DFT results

BaSr3O4 in Pm-3m (-2% biaxial strain in the (001) plane) was studied in HSE (remark: without LO-TO splitting), where its highest-frequency Γ mode without LO–TO splitting equals 326 cm⁻¹.